CdHg₇Te₈ (cadmium mercury telluride) (Cm, #8), tellurium-site selenium (Se_{Te}) (site 3 of 8), 1 in 24
functional: HSE06
remark: doubtful: it includes the strain energy of another functional's geometry
substitution energy: 0.01 eV

WPt₆Ag intermetallic (P4/mmm, #123), silver-site magnesium (Mg_{Ag}), 1 in 4
functional: HSE06
substitution energy: -2.59 eV

CoNiAs (cobalt nickel arsenide) (F4̄3m, #216), cobalt-site palladium (Pd_{Co}), 1 in 8
functional: r2SCAN+rVV10
substitution energy: -0.06 eV

PtBr2I2 (C2/m), Te substituting for Br, 1 in 10
functional: PET-OMat-S+D3(BJ) (machine-learned potential)
substitution energy: 1.32 eV